Calculated properties

Formula & Space group & Case & Method & Result \\
\hline
Al3NiPtCoZr3 & P3 & neutral O in an interstitial position, supercell size: 27 atoms & TM & DOS near EF (about ±0.4 eV) 0.512 states/eV per atom \\
C11b PdTi2 & - & Y substitutional on Ti, on 1 of 18 sublattice sites & PBEsol & DOS near EF (about ±0.4 eV) 0.804 states/eV per atom \\
Mn2Cu2Ca3As4 & P-3m1 & neutral Cu vacancy, supercell size: 33 atoms & r2SCAN & DOS near EF (about ±0.4 eV) 0.119 states/eV per atom; total spin moment ms of the cell 0.079 μB; maximum site-projected spin moment 4.159 μB \\
Zr2HfScN & P2/m & - & mBEEF & DOS near EF (about ±0.4 eV) 0.873 states/eV per atom \\
TiZr2HfSi8 & Amm2 & Nb substitutional on Zr, on 1 of 8 sublattice sites & r2SCAN & DOS near EF (about ±0.4 eV) 0.282 states/eV per atom \\
GdTe3 (gadolinium tritelluride) & - & sheet & PBEsol & DOS near EF (about ±0.4 eV) 0.334 states/eV per atom; maximum site-projected spin moment 6.970 μB \\
GaFe3Si2 & P6/mmm & neutral C in an interstitial position, supercell size: 36 atoms & r2SCAN & DOS near EF (about ±0.4 eV) 0.437 states/eV per atom; spin polarization near EF -24.19 %; maximum site-projected spin moment 2.067 μB \\
Sn2In3CoCa3 & P-62m & Cd substitutional on Sn, on 1 of 6 sublattice sites & PBEsol & DOS near EF (about ±0.4 eV) 0.572 states/eV per atom \\
HfSeTe & Pm & P substitutional on Se (site 2 of 4), on 1 of 8 sublattice sites & r²SCAN+D3(BJ) & DOS near EF (about ±0.4 eV) 0.193 states/eV per atom \\
Ti2TaMo3 & P3m1 & neutral Ti-on-Ta antisite, 36-atom cell & TASK & DOS near EF (about ±0.4 eV) 0.917 states/eV per atom \\
Hf4Cu4Ge2Si2BiSb3 & Fmm2 & - & r²SCAN+SOC & DOS near EF (about ±0.4 eV) 0.223 states/eV per atom \\
MoTiC & R3m & neutral Ti vacancy (site 1 of 2), supercell size: 24 atoms & LDA & DOS near EF (about ±0.4 eV) 0.731 states/eV per atom \\